Formula & Theory & Remark & Result \\
\hline
one In atom on free-standing monolayer 1H-MoSe2 with O in place of one Se of the upper face & rev-vdW-DF2 on r2SCAN+rVV10 geometries & not checked against measurements & permeation barrier through the sheet from the upper side, relative to the adsorption site where the atom lands 5.34 eV; E$_{b}$(bottom→top) through the sheet, referenced to the landing site 4.86 eV \\
one Bi atom on free-standing monolayer 1H-MoS2 with a 21.8° tilt boundary of pentagons and heptagons, with S-S bonds & RPBE on r2SCAN+rVV10 geometries & not checked against measurements; assumes that the spin changes freely & trans-sheet penetration energy barrier measured from the as-landed position 2.93 eV \\
one manganese atom on an unsupported 1T-phase HfS$_{2}$ monolayer with one sulfur vacancy on the upper side & rev-vdW-DF2 on r2SCAN+rVV10 geometries & not checked against measurements & permeation barrier through the sheet from the upper side, relative to the adsorption site where the atom lands 1.73 eV; E$_{b}$(bottom→top) through the sheet, referenced to the landing site 2.20 eV \\
one Sn atom on free-standing monolayer 1H-WSe2 with a vacancy of one W and three of its Se neighbours (cut from the upper face) & r2SCAN+rVV10 & not checked against measurements; assumes that the spin changes freely; leaving the opening costs more & permeation barrier through the sheet from the upper side, relative to the adsorption site where the atom lands 0.52 eV; E$_{b}$(bottom→top) through the sheet, referenced to the landing site 0.60 eV \\
Pt adatom on a free-standing 1H-MoS$_{2}$ monolayer containing a single top-layer S vacancy & rev-vdW-DF2 on r2SCAN+rVV10 geometries & not checked against measurements; assumes that the spin changes freely & permeation barrier through the sheet from the upper side, relative to the adsorption site where the atom lands 5.76 eV; E$_{b}$(bottom→top) through the sheet, referenced to the landing site 3.13 eV \\
Sc single atom on free-standing graphene with a V_C defect whose 3 nearest-neighbour atoms are substituted by N & RPBE on r2SCAN+rVV10 geometries & not checked against measurements; the saddle is unconfirmed; an electronic state is unsure; leaving the opening costs more & trans-sheet penetration energy barrier measured from the as-landed position 2.12 eV \\
lone iridium atom on a free-standing one-layer 1H-MoTe$_{2}$ membrane with one vacant Te column (two Te atoms missing) & r2SCAN+rVV10 & not checked against measurements; leaving the opening costs more & trans-sheet penetration energy barrier measured from the as-landed position 0.19 eV \\
one V atom on free-standing pristine monolayer 1T-HfSe2 & rev-vdW-DF2 on r2SCAN+rVV10 geometries & not checked against measurements & trans-sheet penetration energy barrier measured from the as-landed position 1.83 eV \\
isolated Na atom on substrate-free 1T-TiS$_{2}$ single layer with a cross-layer S vacancy pair on nearest-neighbour top and bottom sites & RPBE on r2SCAN+rVV10 geometries & not checked against measurements; the empty opening is metastable; assumes that the spin changes freely & trans-sheet penetration energy barrier measured from the as-landed position 1.97 eV \\
single In adatom on a free-standing pristine GaSe monolayer & HSE06+rVV10 on r2SCAN+rVV10 geometries & not checked against measurements & trans-sheet penetration energy barrier measured from the as-landed position 1.85 eV \\
single W adatom on free-standing graphene with a divacancy whose reconstruction gives three five-membered and three seven-membered rings & HSE06+rVV10 on r2SCAN+rVV10 geometries & not checked against measurements; assumes that the spin changes freely & trans-sheet penetration energy barrier measured from the as-landed position 2.67 eV \\
one Pb atom on free-standing pristine graphene & RPBE on r2SCAN+rVV10 geometries & not checked against measurements & trans-sheet penetration energy barrier measured from the as-landed position 12.48 eV \\
one Al atom on free-standing graphene with a Stone-Wales defect & HSE06+rVV10 on r2SCAN+rVV10 geometries & not checked against measurements & trans-sheet penetration energy barrier measured from the as-landed position 4.57 eV \\
one vanadium atom on an unsupported 1H-WS$_{2}$ monolayer with two neighbouring sulfur vacancies on the upper side & HSE06+rVV10 on r2SCAN+rVV10 geometries & not checked against measurements & permeation barrier through the sheet from the upper side, relative to the adsorption site where the atom lands 3.62 eV; E$_{b}$(bottom→top) through the sheet, referenced to the landing site 2.12 eV \\
isolated Mn atom on substrate-free 1T-TiS$_{2}$ single layer with a cross-layer S vacancy pair on nearest-neighbour top and bottom sites & rev-vdW-DF2 on r2SCAN+rVV10 geometries & not checked against measurements; the empty opening is metastable & trans-sheet penetration energy barrier measured from the as-landed position 0.89 eV \\
one Bi atom on free-standing monolayer h-BN with a four-atom hole (one N and its three neighbours) whose 6 rim atoms are replaced by O & RPBE on r2SCAN+rVV10 geometries & not checked against measurements; assumes that the spin changes freely & trans-sheet penetration energy barrier measured from the as-landed position 3.00 eV \\